Simulation summary

At the r²SCAN-D4//ωB97X-D3(BJ) level, the gas-phase dissociative electron attachment e⁻ + HfMe4 → HfMe3 + CH3⁻ (remark: not checked against measurements) shows a reaction threshold energy from thermochemistry at 0 K of 3.44 eV.
According to ωB97M-V//ωB97X-D3(BJ), the gas-phase electron-impact dissociative ionization ZrHF + e⁻ → F⁺ + ZrH + 2e⁻ (remark: not checked against measurements; a ground state's spin is unsure) has a reaction threshold energy from thermochemistry at 0 K of 24.23 eV.
At the CCSD(T)//ωB97X-D3(BJ) level, the gas-phase dissociative electron attachment e⁻ + SnMe(vinyl) → Sn(vinyl) + CH3⁻ (remark: not checked against measurements) shows a reaction threshold energy from thermochemistry at 0 K of 2.33 eV.
According to CCSD(T)//ωB97X-D3(BJ), dissociative electron attachment to gas-phase CF₃OCHF₂ producing CHF₂O⁻ and CF₃ (parent molecule: difluoromethyl trifluoromethyl ether) (remark: not checked against measurements) has a reaction threshold energy from thermochemistry at 0 K of 0.78 eV.
According to CCSD(T)//ωB97X-D3(BJ), e + CF₃COF → F + CF₂CFO+ + 2e (dissociative ionization, gas phase) (parent molecule: trifluoroacetyl fluoride) has a reaction threshold energy from thermochemistry at 0 K of 14.52 eV.
According to r²SCAN-D4//ωB97X-D3(BJ), the gas-phase dissociative electron attachment e⁻ + GeCl3(OEt) → GeCl3 + OEt⁻ (remark: not checked against measurements) has a reaction threshold energy from thermochemistry at 0 K of 1.86 eV.
According to r²SCAN-D4//ωB97X-D3(BJ), electron-impact dissociative attachment of RuOCl₄ gas forming RuOCl₃ and Cl⁻ (remark: not checked against measurements) has a reaction threshold energy from thermochemistry at 0 K of -1.83 eV.
According to B2GP-PLYP-D3(BJ)//ωB97X-D3(BJ), the gas-phase ion-pair formation e⁻ + SeH(tBu) → SeH⁻ + tBu⁺ + e⁻ (remark: not checked against measurements) has a reaction threshold energy from thermochemistry at 0 K of 7.14 eV.